Computed values

We ran r2SCAN on Mn replacing Si at the coincidence interface between Si-terminated CoSi2(111) and Si-terminated 3C-SiC(111) (substituting on the most compressed Si site, one solute atom per 1.10 nm², matched at 9:13 surface cells, rotated by 13.9°, SiC strained by 1.5% and 1.5%) (remark: not checked against measurements; an idealized interface, with no sites tried inside the SiC) and found that its solute segregation energy, referenced to a substitutional site in bulk CoSi2 (negative values favour segregation) is 0.11 eV.